Calculated properties

PET-OMat-S (machine-learned potential) predicts that Mg$_{2}$PbSiBi$_{4}$ (I-4) has a minimum optical phonon frequency ω$_{min}$ at the Γ point (imaginary modes negative) of 20.71 cm⁻¹.
SevenNet-0 (machine-learned potential) gives Ta$_{5}$Mo (P-3m1) (remark: without LO-TO splitting) a highest phonon wavenumber at q = 0 (without LO–TO splitting) of 133 cm⁻¹.
LDA gives ordered Si$_{0.5}$Ge$_{0.5}$S$_{2}$ (I4$_{1}$/a) a minimum optical phonon frequency ω$_{min}$ at the Γ point (imaginary modes negative) of 48.04 cm⁻¹.
evGW0@PBEsol predicts that Sc$_{2}$S$_{2}$Te (Immm) (+4.5% biaxial strain in (100), no Poisson relaxation) has a theoretical E$_{g}$^dir of 2.847 eV.
LDA predicts that FeS (iron(II) sulfide) (P4/nmm) (-2% strain applied along the [100] axis) has a minimum optical phonon frequency ω$_{min}$ at the Γ point (imaginary modes negative) of 256.5 cm⁻¹.
r2SCAN gives Y$_{6}$MoO$_{12}$ (R-3) a lattice constant a of 9.751 angstrom, a lattice parameter c of 9.326 angstrom, a calculated density of 5.328 g/cm³, an average nearest-neighbor distance of 2.092 angstrom, a min. O–1NN distance of 1.935 angstrom and a distance from O to its farthest first-shell neighbor of 2.288 angstrom.
r2SCAN predicts that Ba$_{2}$TaSnO$_{6}$ (P4/mmm) (+0.75% strain applied along the [110] axis) has a V/N of 14.6 Å³ per atom.
LDA gives CsAgO$_{2}$ (C2/c) a hole effective mass (harmonic mean over directions) of 2.434 m0, a Hill-averaged shear modulus G$_{H}$ of 11.73 GPa, a Hill Young's modulus E$_{H}$ of 31.75 GPa, a Hill-averaged Poisson ratio of 0.354 and a longitudinal wave velocity of the polycrystalline aggregate of 3.205 km s⁻¹.